| crystal | space group | case | functional | remark | formation energy [eV] |
|---|---|---|---|---|---|
| intermetallic TiPtCuAl | F-43m | neutral H at an interstitial site, 32-atom cell, μi = μi(pure element) | rev-vdW-DF2 | doubtful: it includes the strain energy of another functional's geometry | 0.72 |
| CrSnO2 (chromium tin oxide) | R-3m | neutral O vacancy defect, 28-atom cell, μi = μi(pure element) | MS-PBEl | doubtful: it includes the strain energy of another functional's geometry | 4.19 |
| In3SbSe2 | I4/mmm | neutral Se self-interstitial, 30-atom cell, μi = μi(pure element) | HSE06 hybrid DFT | doubtful: it includes the strain energy of another functional's geometry | 1.38 |
| Ti5TaAl2C4 | P-3m1 | neutral Ti vacancy (site 3 of 3), 48-atom cell, from the pure elements | N12 | doubtful: it includes the strain energy of another functional's geometry | 7.91 |
| Ti3SiO8 | Cm | neutral Ti vacancy defect (4-fold site), 36-atom cell, μi = μi(pure element) | DFT (PBEsol) | - | 14.90 |
| Ti2TaSn | P4/mmm | neutral Ta-on-Ti antisite, 32-atom cell, from the pure elements | r2SCAN meta-GGA | - | 0.35 |
| ScAgPtO4 | Imma | neutral O vacancy (next to 1 Ag, 1 Pt and 2 Sc), 28-atom cell, from the pure elements | HSE06 hybrid DFT | doubtful: it includes the strain energy of another functional's geometry | 2.54 |
| PdSnSe4 (palladium tin selenide) | - | neutral Sn vacancy defect in a sheet, 36-atom cell, μi = μi(pure element) | rev-vdW-DF2 | doubtful: it includes the strain energy of another functional's geometry | 3.50 |
| NaInSb | P1 | neutral Na interstitial, 36-atom cell, from the pure elements | DFT (PBEsol) | doubtful | -0.56 |
| BaCrP2O7 | P-1 | neutral Ba self-interstitial, 44-atom cell, μi = μi(pure element) | DFT (PBEsol) | - | 2.73 |
| intermetallic ScZrNi2 | Fm-3m | neutral antisite Zr on the Ni sublattice, 32-atom cell, μi = μi(pure element) | r2SCAN meta-GGA | doubtful | 2.85 |
| VCrMnGe (vanadium chromium manganese germanide) | F-43m | neutral antisite vanadium on the Mn sublattice, 32-atom cell, μi = μi(pure element) | r2SCAN meta-GGA | doubtful | -0.29 |
| intermetallic Ba2ZnGa3Al4 | P-4m2 | neutral Al vacancy defect (site 2 of 3), 30-atom cell, μi = μi(pure element) | optPBE-vdW | doubtful: it includes the strain energy of another functional's geometry | 0.89 |
| ZnSbI | Cmcm | neutral antisite I on the Zn sublattice, 30-atom cell, μi = μi(pure element) | r²SCAN+D3(BJ) | - | 1.77 |
| TaW4S9Te | R3m | neutral W vacancy defect (site 1 of 4), 45-atom cell, μi = μi(pure element) | HSE06 hybrid DFT | doubtful: it includes the strain energy of another functional's geometry | 6.20 |
| Sn2In3AuS8 (tin indium gold sulfide) | R3m | neutral In vacancy defect, 28-atom cell, μi = μi(pure element) | r²SCAN+D3(BJ) | - | 2.39 |
| intermetallic Ti5Cu3Al2 | P3m1 | neutral Cu vacancy defect (site 3 of 3), 40-atom cell, μi = μi(pure element) | r2SCAN meta-GGA | - | 1.28 |
| MgTa3B8 | P6/mmm | neutral H interstitial, 48-atom cell, from the pure elements | DFT (PBEsol) | - | 0.82 |
| ordered Hf0.5Zr0.5TaSe4 | - | neutral Se vacancy defect (next to 1 Ta and 2 Zr) in a sheet, 36-atom cell, μi = μi(pure element) | DFT (PBEsol) | - | 2.32 |
| TaNb5As2P4 | Cm | neutral As vacancy defect (site 1 of 2), 36-atom cell, μi = μi(pure element) | r²SCAN+D3(BJ) | - | 4.24 |
| IrB3 (iridium boride) | P6_3/mmc | neutral B vacancy defect (4-fold site), supercell size: 32 atoms, chemical potential limit: Ir-rich | optB88-vdW | doubtful: it includes the strain energy of another functional's geometry | 0.09 |
| ordered TaWSe3.5Te0.5 | Pm | neutral Se self-interstitial, 24-atom cell, μi = μi(pure element) | r2SCAN meta-GGA | doubtful: it includes the strain energy of another functional's geometry | 2.51 |
| ZrRuAl | P31m | neutral Zr-on-Al antisite, 27-atom cell, from the pure elements | HSE06 hybrid DFT | doubtful: it includes the strain energy of another functional's geometry | 1.00 |
| ZrNb2C3 (zirconium niobium carbide) | Immm | neutral C vacancy defect (site 1 of 2), 30-atom cell, μi = μi(pure element) | PET-MAD-S 1.6 (machine-learned potential) | - | 0.55 |